Q: What does EAM (force field) give for Mo5W2 (space group C2/m, #12) (P = 2.5 GPa)?
A: The atomic volume is 15.6 Å³/atom.

Task: estimate the DFT (r2SCAN) result for Cu3NiPt (space group R3m, #160).
Answer: computed energy gap 0.00 eV

Task: estimate the DFT-PBEsol result for ordered Sc0.5Al0.5N (space group Pna21, #33) ((100) in-plane biaxial strain of -2.25%, no out-of-plane cell relaxation).
Answer: strain energy E_s 13.06 meV/atom and average in-plane stress (σ_xx + σ_yy)/2 (tensile > 0) -8.118 GPa

Task: estimate the DFT-PBEsol result for SnGe2SiO8 (space group P2/m) (-0.5% biaxial strain in the (001) plane).
Answer: atomic volume 9.6 Å³/atom

Q: What does MACE-MPA-0 (machine-learned potential) give for PbMgSeTe (space group R3m)?
A: The bulk modulus B is 42 GPa.

Task: estimate the r²SCAN+D3(BJ) result for InBaO2I (space group Cmcm, #63).
Answer: formation energy per atom -2.14 eV per atom

Q: What does WC give for Cu4PtPdCo2 (space group P4mm, #99) (P = 15 GPa)?
A: The near-Fermi-level density of states (DOS, window half-width ≈ 0.2 eV) is 0.683 states/eV per atom, the spin polarization P close to the Fermi level is -46.51 % and the largest local spin magnetic moment μ_spin is 1.664 Bohr magnetons.

Q: What does DFT (LDA) give for Ti2SiV (space group P4/mmm) (remark: doubtful)?
A: The mean Fermi speed is 2.202 10⁵ m/s.

Task: estimate the DFT (r2SCAN) result for Pb3SeO6 (space group Cmcm, #63) (P = 1.5 GPa).
Answer: computed smallest valence-to-conduction band gap at the same k-point 2.309 eV

Task: estimate the MACE-MPA-0 (machine-learned potential) result for Sn8Cu3Au5 (space group C2/m, #12) ((001) in-plane biaxial strain of -1.5%).
Answer: strain energy E_s 2.453 meV/atom and average in-plane stress (σ_xx + σ_yy)/2 (tensile > 0) -1.193 GPa

Q: What does PBE+D3(BJ) give for ordered WS0.25Se1.75 (space group Pm, #6) ((001) in-plane biaxial strain of -1%)?
A: The longest W bond length in the first coordination shell is 2.537 Å and the out-of-plane strain ε_⊥ for the (001) orientation is 0.393 %.

Task: estimate the DFT-PBEsol result for InAl2YN4 (space group I-4m2, #119).
Answer: lowest q = 0 optical phonon frequency ν_opt (minus sign if imaginary) -265.6 cm^-1

Task: estimate the DFT-PBEsol result for B1 strontium telluride ((001) in-plane biaxial strain of +3%, no out-of-plane cell relaxation).
Answer: low-frequency dielectric constant 12.9

Task: estimate the DFT (r2SCAN) result for La2CH2 (space group I-4m2).
Answer: formation energy per atom -0.26 eV per atom

Q: What does DFT-PBE give for MoH (space group P42/mmc, #131)?
A: The atomic volume is 9.5 Å³/atom.

Q: What does DFT-PBEsol give for MnVAs (space group P4/nmm, #129) ((100) in-plane biaxial strain of +1.5%) (remark: doubtful: the cells may differ in a second way, such as a distortion that only some of them made, so their differences needn't come from the stated change)?
A: The calculated density is 7.422 g/cm^3, the nearest-neighbor distance averaged over all atoms is 2.467 Å, the d_min(V–first shell) is 2.505 Å, the longest V bond length in the first coordination shell is 2.816 Å and the out-of-plane strain ε_⊥ for the (100) orientation is -2.797 %.